Ti5Si3 (P63/mcm), interstitial silicon (Si_i); LAK + defect scattering theory (remark: not checked against measurements; only the initial slope, as a whole at.% may add far less); Δρ_0,avg/c in the dilute limit: 49.5 μΩ cm per at.%
Al6Re (Cmcm), aluminum vacancy defect (VAl), crystallographic Al site with multiplicity 8 and Wyckoff letter e; PBEsol + defect scattering theory (remark: not checked against measurements; only the initial slope, as a whole at.% may add far less; may not be converged with the cell's size); Δρ_0,avg/c in the dilute limit: 46.0 μΩ cm per at.%
TaSi2 (P6222), tantalum vacancy defect (VTa); LAK + defect scattering theory (remark: not checked against measurements); Δρ_0,avg/c in the dilute limit: 66.4 μΩ cm per at.%
ZrSi2 (Cmcm), W on Si's site, the 4c Si site whose nearest neighbor is Si at 2.60 Å; LAK + defect scattering theory (remark: not checked against measurements); Δρ_0,avg/c in the dilute limit: 126 μΩ cm per at.%